| Crystal | Symmetry | Functional | Remark | Formation energy per atom [eV atom⁻¹] |
|---|---|---|---|---|
| tetragonal Li3AuBr4 | #139 | GGA-PBE | - | -1.17 |
| tetragonal Pb2ZrTiO6 | #123 | GGA-PBEsol | - | -2.45 |
| trigonal ZrSSe | #156 | r2SCAN+rVV10 | - | -1.72 |
| ScTiC2 | R-3m | SevenNet-0 (machine-learned potential) | - | -0.63 |
| tetragonal AuInO2 | #99 | SevenNet-0 (machine-learned potential) | doubtful: it includes the strain energy of another functional's geometry | -0.39 |
| cubic LiRuCd2 | #225 | DFT-LDA | - | 0.07 |
| tetragonal WGeSi | #107 | PET-MAD-S 1.6 (machine-learned potential) | - | -0.06 |
| rhombohedral NaBiO2 | #166 | SevenNet-0 (machine-learned potential) | - | -1.35 |
| rhombohedral BaSnO2 | #160 | GGA-PBE | - | -1.79 |
| trigonal GeCd3Zn2O6 | #156 | DFT-LDA | doubtful: it includes the strain energy of another functional's geometry | -1.19 |
| rhombohedral GeSb2Se4 | #160 | r²SCAN | doubtful: it includes the strain energy of another functional's geometry | -0.22 |
| tetragonal Ta2Co | #140 | GGA-PBEsol | doubtful: it includes the strain energy of another functional's geometry | -0.25 |